First-principles data

| Compound | Space group | System | Functional | Remark | Result |
|---|---|---|---|---|---|
| hexagonal molybdenum monophosphide | P$\bar{6}$m2 | WC-type structure, in tension along [10-10], other stresses relaxed | DFT (r2SCAN) | - | transverse strain (perpendicular to the load and to [-12-10], at 1% tensile strain) -0.2 %; transverse strain (perpendicular to the load and to [-12-10], at 2.5% tensile strain) -0.6 %; transverse strain (perpendicular to the load and to [-12-10], at 5% tensile strain) -1.2 %; transverse strain (perpendicular to the load and to [-12-10], at 7.5% tensile strain) -1.8 %; transverse strain (perpendicular to the load and to [-12-10], at 10% tensile strain) -2.4 %; transverse strain (perpendicular to the load and to [-12-10], at 12.5% tensile strain) -3.0 % |
| HfN | Fm-3m | in tension along [100], other stresses relaxed | DFT (r2SCAN) | past the first instability in r2SCAN | transverse strain (along [010], at 8.8% tensile strain) -1.2 %; transverse strain (along [010], at 10% tensile strain) -1.4 %; transverse strain (along [010], at 11% tensile strain) -1.6 %; transverse strain (along [010], at 12.5% tensile strain) -1.8 %; transverse strain (along [010], at 15% tensile strain) -2.1 % |
| cubic carbon | Fd$\bar{3}$m | in compression along [100], other stresses relaxed | DFT (r2SCAN) | - | transverse strain (along [010], at 24% compressive strain) 7.3 %; transverse strain (along [010], at 26% compressive strain) 8.6 %; transverse strain (along [010], at 28% compressive strain) 10.0 %; transverse strain (along [010], at 30% compressive strain) 11.5 % |
| cubic ruthenium monoaluminide | Pm$\bar{3}$m | under a constant hydrostatic pressure of 4 GPa, in tension along [100], other stresses relaxed, stress and strain counted from the hydrostatic state | DFT (r2SCAN) | - | transverse strain (perpendicular to the load and to [010], at 15% tensile strain) -4.0 %; transverse strain (perpendicular to the load and to [010], at 16.4% tensile strain) -4.4 %; transverse strain (perpendicular to the load and to [010], at 17.5% tensile strain) -4.8 %; transverse strain (perpendicular to the load and to [010], at 18.1% tensile strain) -5.0 %; transverse strain (perpendicular to the load and to [010], at 18.8% tensile strain) -5.3 %; transverse strain (perpendicular to the load and to [010], at 20% tensile strain) -5.8 % |
| elemental silicon | Fd$\bar{3}$m | ordered alloy with boron at a site fraction x = 1/16 on the silicon sublattice, neutral Si15B cell of symmetry F-43m, in tension along [111], other stresses relaxed | DFT (r2SCAN) | - | transverse strain (perpendicular to the load and to [1-10], at 15% tensile strain) -2.0 %; transverse strain (perpendicular to the load and to [1-10], at 16.2% tensile strain) -2.0 %; transverse strain (perpendicular to the load and to [1-10], at 17.5% tensile strain) -2.1 %; transverse strain (perpendicular to the load and to [1-10], at 18.8% tensile strain) -2.1 %; transverse strain (perpendicular to the load and to [1-10], at 20% tensile strain) -2.1 % |
| tetragonal tungsten silicide | I4/mmm | C11b structure, in tension along [101], other stresses relaxed | DFT (r2SCAN) | - | transverse strain (along [010], at 1% tensile strain) -0.2 %; transverse strain (along [010], at 2.5% tensile strain) -0.5 %; transverse strain (along [010], at 5% tensile strain) -0.8 %; transverse strain (along [010], at 7.5% tensile strain) -1.2 %; transverse strain (along [010], at 10% tensile strain) -1.6 % |
| Rh | Fm-3m | under a constant hydrostatic tension of 2 GPa, in tension along [100], other stresses relaxed, stress and strain counted from the hydrostatic state | DFT (r2SCAN) | run without spin, though a magnetic state lies lower at the highest stress; past the first instability in r2SCAN | transverse strain (perpendicular to the load and to [010], at 12.5% tensile strain) -3.0 %; transverse strain (perpendicular to the load and to [010], at 15% tensile strain) -3.5 %; transverse strain (perpendicular to the load and to [010], at 17.5% tensile strain) -4.1 %; transverse strain (perpendicular to the load and to [010], at 20% tensile strain) -4.7 %; transverse strain (perpendicular to the load and to [010], at 22.5% tensile strain) -5.1 %; transverse strain (perpendicular to the load and to [010], at 25% tensile strain) -5.5 % |
| cubic molybdenum | Im$\bar{3}$m | in tension along [100], other stresses relaxed | DFT (r2SCAN) | - | transverse strain (perpendicular to the load and to [010], at 15% tensile strain) -4.2 % |